First-principles data

Within vdW-DF2, (1,3-cyclohexadiene)(methylcyclopentadienyl)iridium adsorbed on bare Ir(111) (molecularly adsorbed at 0.98 per nm²) (remark: partly dissociated, with a bond stretched by over 18%) is found to have a shortest bond from adsorbed Ir to substrate Ir of 2.66 angstrom.